{"compound": "TiMoRu2", "space_group": "P4/mmm", "method": "AM05", "density of states within about 0.2 eV of the Fermi energy [states/eV per atom]": 0.744, "mean carrier speed at the Fermi energy [10⁵ m/s]": 4.404}
{"compound": "Ge1 Si3 Ti3 Zr1", "space_group": "Pm", "system": "(001) biaxial strain, ε = -2.4%", "method": "r2SCAN", "density of states within about 0.2 eV of the Fermi energy [states/eV per atom]": 0.290, "strain-induced change in total energy [meV atom⁻¹]": 16.63, "mean in-plane stress (negative in compression) [GPa]": -7.024}